bare RuAl(110), surface Ru atom (bonded to H, 6 Al and 4 Ru; level with the adsorbate-free surface's top heavy atom) beside reacted SiMe3(NHSiMe3) (split into C5H16NSi2 (on Ru) and CH3 (on Ru)), coverage 1.00 per nm² by PBEsol ΔSCF on r2SCAN+rVV10 geometries (remark: its lab check passed, but had no case like this; other products may be lower) => Ru 3d5/2 relative binding energy (substrate line set to zero) -0.14 eV
gaseous bis(ethylcyclopentadienyl)ruthenium (Ru(EtCp)2), Ru atom (bonded to 10 C), isolated gas-phase molecule by HSE06 ΔSCF on r2SCAN+rVV10 geometries (remark: its lab check passed, but lacked some of these elements; less sure for a transition metal in a compound) => core-level Ru 3d5/2 binding-energy shift (relative to Ru bonded to 10 C in gaseous RuCp2) -0.28 eV
amorphous SiO2 with 4.1 OH per nm², Ru atom (in a molecule with no bond to the surface; bonded to 8 C) of intact adsorbed RuCpEt(CO)2, coverage 0.69 per nm² by PBEsol ΔSCF on r2SCAN+rVV10 geometries (remark: not checked against measurements; one small patch, and a learned potential made the glass; the surface is metastable, as it has a lower form; less sure for a transition metal in a compound) => core-level Ru 3d5/2 binding-energy shift (relative to Ru bonded to 8 C in gaseous RuCpEt(CO)2) -0.45 eV
bare Rh(111), Ru atom (in C5H5Ru; bonded to 5 C, and to 3 Rh of the surface) of the adsorbed product of the step RuCp2 → Ru(C5H5)* + C5H5*, coverage 1.01 per nm² by PBEsol ΔSCF on r2SCAN+rVV10 geometries (remark: not checked against measurements; the product may have lower forms; less sure for a transition metal in a compound) => core-level Ru 3d5/2 binding-energy shift (relative to Ru bonded to 10 C in gaseous RuCp2, after adding the adsorbate-free surface's work function) -0.76 eV